- surface obtained from clean α-Al2O3(0001) by exchanging 2.9 O/nm² for 2 F apiece, removal of one surface atom as AlF3(g), lateral cell area of 1.37 nm²: r2SCAN+rVV10 (remark: not checked against measurements; an upper bound) removal energy at the easiest site found, with any ligands taken from the surface 5.80 eV
- amorphous SiO2 surface with Si-CH3 species at an areal density of 4.1 nm⁻², F atom (in CHF2; bonded to C; one of 2 alike) of reacted CF2 (turned into CHF2 (with H from the slab, on C)), surface concentration Γ = 0.69 nm⁻²: r2SCAN+rVV10 (remark: one small patch, and a learned potential made the glass; other products may be lower) bond distance R(F–C) 1.37 Å, perpendicular height above the outermost heavy atom of the adsorbate-free substrate 0.6 Å
- bare tungsten(110), reaction Hf(OtBu)4 → C16H35HfO4* + H* (by C-H scission; Hf(OtBu)4 = tetrakis(tert-butoxo)hafnium) at a full inhibitor layer of ethanol (bound by EtOH → C2H5O* + ½ H2; 6.7 per nm²), less one molecule per cell,, lateral cell area: 1.48 nm²: optB88-vdW//r2SCAN+rVV10 (remark: not checked against measurements; the inhibitors move aside, over an unknown barrier; the reference layer relaxed to a lower form) reaction energy to the adsorbed products, relative to the separated reactants 0.30 eV
- an isolated pair of neutral Ca and Sb atoms, lowest electronic state found, relative to the separate atoms: scalar-relativistic MP2 (remark: not checked against measurements) interaction energy ΔE_int at 0.25 Å 10510.2 eV, interaction energy ΔE_int at 0.3 Å 6891.7 eV, interaction energy ΔE_int at 0.35 Å 4648.0 eV, interaction energy ΔE_int at 0.4 Å 3266.7 eV, interaction energy ΔE_int at 0.45 Å 2376.0 eV, interaction energy ΔE_int at 0.5 Å 1780.5 eV
- cod adsorbed on Si-terminated PtSi(011) (axes b < a < c), cod: 1,5-cyclooctadiene: r2SCAN+rVV10//rev-vdW-DF2 (remark: the same calculation in rev-vdW-DF2 missed its lab check on binding energies) ΔG_ads (harmonic approximation, 200 °C, 10 Pa) -0.89 eV, ΔG_ads (harmonic approximation, 300 °C, 10 Pa) -0.60 eV, ΔG_ads (harmonic approximation, 400 °C, 10 Pa) -0.32 eV
- cubic Nb (#229), migration of a substitutional Re impurity atom into a neighboring V_Nb, jump distance 2.86 Å, fractional displacement (0.5, 0.5, 0.5): RPBE + a wind-force scattering model (remark: the same calculation in r2SCAN missed its lab check; its sign is often wrong in transition metals) electron-wind parameter K = ρZ_wind for I ∥ jump vector, counted negative when the wind drives the atom along the electron flow 105 micro-ohm cm
- F2 adsorbate on a clean TiO2(101) substrate (anatase phase), associative (non-dissociative) adsorption at 0.86 nm⁻²: ωB97M-V//r2SCAN+rVV10 (remark: not checked against measurements; at best metastable, as a reacted form is lower in r2SCAN+rVV10) ΔE_ads (negative means binding) -0.09 eV
- (11-20) slab in vacuum with 10 cation layers cleaved from bulk wurtzite GaN (space group P6_3mc), surface loading of 3 HF for every 29 Å² of each face: r2SCAN+rVV10 (remark: not checked against measurements; some molecules are loosely bound and turn easily; sensitive to the arrangement of H) percent change in the distance between cation planes 7 and 8 with respect to the bulk (counting from the side with the higher vacuum level) 3.1 %, percent change in the distance between cation planes 8 and 9 with respect to the bulk (counting from the side with the higher vacuum level) -7.0 %, percent change in the distance between cation planes 9 and 10 with respect to the bulk (counting from the side with the higher vacuum level) 17.7 %